DFT results

Crystal & Space group & Case & Theory & Remark & Result \\
\hline
zirconium(III) nitride & Fm-3m & vacancy-mediated Bi diffusion, substitutional on the Zr site, paired with V_Zr & PBEsol on r2SCAN geometries & not checked against measurements; activation energies built on it missed their lab check & migration barrier (in all three dimensions) 4.39 eV; top of the highest hop in which the guest moves (above the lowest guest-vacancy pair) 2.23 eV \\
tantalum heminitride & P-31m & interstitial vanadium diffusion & RPBE on r2SCAN geometries & not checked against measurements & migration barrier (within the (001) plane) 0.81 eV; migration barrier (in all three dimensions) 0.93 eV; solution energy at the highest saddle (against bulk V) 7.11 eV \\
titanium disilicide & Cmcm & Ru_i migration, b > c > a & DFT-r2SCAN & not checked against measurements & migration barrier (along [100]) 3.34 eV; upper bound on the migration barrier (within the (010) plane) 3.49 eV; upper bound on the migration barrier (in all three dimensions) 4.71 eV; solution energy at the highest saddle (against bulk Ru) 4.13 eV \\
titanium carbosilicide & P6_3/mmc & vacancy-mediated Zn diffusion, substitutional on the Si site, paired with V_Si & optB86b-vdW on r2SCAN geometries & not checked against measurements; activation energies built on it missed their lab check & migration barrier (within the (001) plane) 0.80 eV; top of the highest hop in which the guest moves (above the lowest guest-vacancy pair) 0.79 eV \\
niobium subnitride & P-31m & Os_i migration & PBEsol on r2SCAN geometries & not checked against measurements & migration barrier (within the (001) plane) 2.08 eV; migration barrier (in all three dimensions) 3.04 eV; solution energy at the highest saddle (against bulk Os) 7.53 eV \\
Pd2Si & P-62m & Pt migration by the interstitial mechanism & DFT-r2SCAN & not checked against measurements; the whole cell distorts, so it may depend on the cell's size & migration barrier (in all three dimensions) 1.65 eV; solution energy at the highest saddle (against bulk Pt) 1.75 eV; migration barrier as a true interstitial, never resting on a host atom's site 2.27 eV \\
cubic Y2O3 & Ia-3 & Ni migration by the interstitial mechanism, path: the lowest for long-range travel, charge +2 & DFT-r2SCAN & not checked against measurements & migration barrier 1.22 eV; migration volume (positive if pressure raises the barrier) 3.8 Å³ \\
Ti & P63/mmc & Zn migration by the interstitial mechanism & RPBE on r2SCAN geometries & not checked against measurements; activation energies built on it missed their lab check & migration barrier (in all three dimensions) 0.41 eV; migration barrier as a true interstitial, never resting on a host atom's site 0.18 eV \\
tantalum(III) nitride & P-6m2 & vacancy-mediated Zn diffusion, substitutional on the N site, paired with V_N & RPBE on r2SCAN geometries & not checked against measurements; activation energies built on it missed their lab check & migration barrier (within the (001) plane) 3.27 eV; upper bound on the migration barrier (in all three dimensions) 5.16 eV; top of the highest hop in which the guest moves (above the lowest guest-vacancy pair) 1.08 eV \\
HfSiO4 & I41/amd & K migration by the interstitial mechanism, path: the lowest for long-range travel along one line, charge +1 & DFT-HSE06 & not checked against measurements & migration barrier 0.03 eV; migration volume (positive if pressure raises the barrier) 0.7 Å³; slope of the migration barrier with tensile biaxial strain in the (001) plane -19 meV/%; slope of the migration barrier with tensile strain under uniaxial stress along [100] (minimum over orientations) -11 meV/%; slope of the migration barrier with tensile strain under uniaxial stress along [100] (maximum over orientations) -7 meV/% \\
Mo3Al & Pm-3n & W migration by the vacancy mechanism, on Mo's site, paired with a vacancy of Mo & PBEsol on r2SCAN geometries & not checked against measurements; activation energies built on it missed their lab check & migration barrier (along [100]) 3.48 eV; upper bound on the migration barrier (in all three dimensions) 3.61 eV; top of the highest hop in which the guest moves (above the lowest guest-vacancy pair) 3.47 eV \\
niobium disilicide & P6_222 & vacancy-mediated Rh diffusion, substitutional on the Si site, paired with V_Si & DFT-r2SCAN & not checked against measurements; activation energies built on it missed their lab check & migration barrier (along [001]) 1.25 eV; upper bound on the migration barrier (in all three dimensions) 1.46 eV; top of the highest hop in which the guest moves (above the lowest guest-vacancy pair) 1.25 eV \\